Calculated properties

Formula  Space group  System  Functional  Remark  Result
hexagonal CaYPt$_4$Sn$_2$(11-20) slab  P-6m2  9.0 Å film  DFT-r2SCAN  -  specific surface energy 1.17 J/m²
hexagonal Ba$_5$InAl$_5$  P-6m2  Ga$_\text{Al}$ (4-fold site), 1 in 15  DFT-r2SCAN  doubtful: the cells may differ in a second way, such as a distortion that only some of them made, so their differences needn't come from the stated change  electronic density of states near the Fermi level (within about 0.4 eV) 0.579 states/eV per atom
Sr2CoTcO6  I4/m  (100) surface, 5.5 Å film  DFT-r2SCAN  not the ground state  specific surface energy 0.91 J/m²
Sr$_2$Pd  -  (001)-oriented film, about 10 Å thick, with Ca for the outermost Sr  DFT-PBEsol  -  computed bandgap 0.00 eV
orthorhombic SrCa$_2$Au(010) slab  Pnma  14.9 Å film  DFT-PBEsol  -  specific surface energy 0.49 J/m²
La6NO5  C2/m  (010) surface, 10.9 Å film  DFT-r2SCAN  -  average nearest-neighbor distance ⟨d$_{NN}$⟩ 2.470 Å; z$_{max}$ − z$_{min}$ of the slab's atomic positions 9.096 Å; minimum nearest-neighbour distance 2.392 Å
Pd5CuIn4  P4/mmm  -  DFT-r2SCAN  -  volume per atom 16.6 A^3/atom
F1 In1 O3 Se1  P21/m  As_O defect (2-fold site), on 1 of 12 sublattice sites  DFT-HSE06  -  computed widest DOS gap near the Fermi level E$_F$ 1.938 eV; computed electronic gap between occupied and empty levels 1.938 eV; total magnetic moment per cell 1 μB; largest single-site spin moment (m$_{max}$) 0.448 μB
orthorhombic Mo$_3$VSe$_8$  Pmm2  -  rVV10  -  electronic density of states near the Fermi level (within about 0.4 eV) 0.384 states/eV per atom
trigonal Ca$_3$AuAl$_3$Ge$_2$  P31m  V$_\text{Al}^{0}$, 27-atom cell  HSEsol  -  electronic density of states near the Fermi level (within about 0.4 eV) 0.212 states/eV per atom
monoclinic Si$_2$C  Cm  B$_\text{C}$ (site 1 of 4), 1 in 12  SevenNet-0 (machine-learned potential)  doubtful: it relaxed to a cell whose proportions differ from the given one's by over 8%  energy of substitution -0.98 eV
tetragonal Cu$_2$MnSiS$_4$(100) slab  I-42m  5.3 Å film  HISS  -  electron affinity (EA) 3.02 eV
monoclinic K$_2$CoF$_2$Br$_2$  C2/m  -  DFT-r2SCAN  -  a-axis length 12.58 Å; b lattice parameter 3.992 Å; c-axis length 7.364 Å; angle between the a and c axes of the conventional cell 121.6 °
tetragonal CuZn$_2$Al  I4/mmm  V$_\text{Zn}^{0}$, 36-atom cell  DFT-r2SCAN  -  mean outward relaxation of the nearest neighbours around the defect -0.038 Å; maximum host-atom displacement 0.097 Å
cubic In$_4$Sn$_4$BiSb$_3$  P-43m  -  DFT-r2SCAN  -  heat of formation 0.18 eV/atom
orthorhombic TiNb$_2$WAl$_{12}$  Cmm2  W$_\text{Nb}^{0}$ (site 2 of 2), 48-atom cell  r2SCAN-L  -  electronic density of states near the Fermi level (within about 0.4 eV) 0.224 states/eV per atom
InAsS3  Pnma  Bi substituting for As, 1 in 8  DFT (LDA)  doubtful: it includes the strain energy of another functional's geometry  energy of substitution -0.84 eV
rhombohedral ordered Hf$_{0.25}$Zr$_{0.25}$Ti$_{0.5}$N  R-3m  O$_\text{N}$ (next to 3 Hf and 3 Ti), 6.25% O  DFT-HSE06  -  electronic density of states near the Fermi level (within about 0.4 eV) 0.310 states/eV per atom
orthorhombic NbCo(010) slab  Pnma  7.9 Å film  DFT-HSE06  -  electronic density of states near the Fermi level (within about 0.2 eV) 0.739 states/eV per atom
orthorhombic ordered Cd$_{0.5}$Hg$_{0.5}$Se$_{0.25}$Te$_{0.75}$  Pmm2  V$_\text{Te}^{0}$ (site 2 of 2), 32-atom cell, from the pure elements  MS-B86bl  doubtful: it includes the strain energy of another functional's geometry  formation enthalpy 1.81 eV
Sc$_6$Au$_5$Ag  -  (010)-oriented film, about 7 Å thick ({110} on the underlying cubic axes)  DFT-HSE06  -  electronic density of states near the Fermi level (within about 0.2 eV) 0.718 states/eV per atom
trigonal HfTi$_2$SiC$_4$  P3m1  In$_\text{Ti}$ (site 1 of 2), 1 in 8  DFT-HSE06  -  computed widest DOS gap near the Fermi level E$_F$ 1.505 eV; computed electronic gap between occupied and empty levels 0.000 eV; total magnetic moment per cell 1 μB; largest single-site spin moment (m$_{max}$) 0.136 μB
Mg9Si5  P63/m  Au substituting for Mg (4-fold site), 1 in 18  DFT-PBEsol  -  energy of substitution -0.26 eV
monoclinic Mo$_3$VSe$_7$Te  Cm  atomically thin sheet, 1 layer  r2SCAN+D3(BJ)  -  electronic density of states near the Fermi level (within about 0.2 eV) 0.490 states/eV per atom
PbZnSeTe  P3m1  sheet, 1 layer  r2SCAN+D3(BJ)  doubtful  valence band maximum below the vacuum level 5.83 eV
tetragonal NaCd$_2$InS$_4$(100) slab  I-42m  9.0 Å film  DFT-r2SCAN  -  computed bandgap 1.81 eV
KReBr6  R-3  -  BLYP  -  electronic density of states near the Fermi level (within about 0.4 eV) 0.497 states/eV per atom; spin polarisation in the vicinity of the Fermi level 80.45 %; largest single-site spin moment (m$_{max}$) 1.513 μB
Ga4GeSb2Te  I-42m  (100) surface, 6.0 Å film  HISS  -  valence band maximum below the vacuum level 5.18 eV
rhombohedral Sr$_2$RhGa  R3m  -  DFT-PBEsol  -  elastic tensor component C$_{33}$ 28.14 GPa; elastic tensor component C$_{44}$ 4.82 GPa; isotropic Poisson ratio (VRH) 0.360; aggregate compressional wave velocity V$_P$ 2.913 km/s; shear sound speed (polycrystalline) 1.363 km/s; Debye temperature from elastic constants 144.3 K
Mg$_2$Rh  -  (110)-oriented film, about 11 Å thick, with Ti for the outermost Mg  rMS-RPBEl  -  work function 4.16 eV
trigonal Al$_6$As$_5$N  P31m  -  PET-OMAD-S (machine-learned potential)  -  volume per atom 20.1 A^3/atom
monoclinic TiRuO$_3$  P2$_1$/m  Pt$_\text{Ti}$, 1 in 8  DFT-r2SCAN  -  a-axis length 5.319 Å; b lattice parameter 3.194 Å; c-axis length 7.277 Å; change in cell volume per atom 1.536 %